Calculations on S in P21/c with HSE06+D3(BJ) yield a theoretical band gap Eg of 3.31 eV. When S (orthorhombic, Fddd) is measured, the band gap is 2.6 eV.

Calculations on SnH4 in C2/c with GW (G0W0 from r2SCAN) yield a theoretical band gap Eg of 7.59 eV.

Calculations on Ba6SiGeO2 in I-42m (uniaxially strained by +3% along [110], zero transverse strain) with HSE12s yield a theoretical band gap Eg of 0.24 eV.

With BEEF-vdW, we obtain for Co3Pt2 in P-3m1 a theoretical band gap Eg of 0.00 eV.

With r2SCAN+rVV10, we obtain for TiWSe4 in Cmmm a theoretical band gap Eg of 0.00 eV.

Calculations on Au2RbCsSSe in Amm2 with HSEsol yield a theoretical band gap Eg of 2.23 eV.

Calculations on SrCaPb2Te4 in P2/m with GW (G0W0 from PBEsol) yield a theoretical band gap Eg of 2.03 eV.

Calculations on Ru3VNbSi2 in R3m (+2% biaxial strain parallel to (0001)) with r²SCAN (remark: doubtful: the gap is so narrow that the bands may be crossed or inverted) yield a theoretical band gap Eg of 0.08 eV.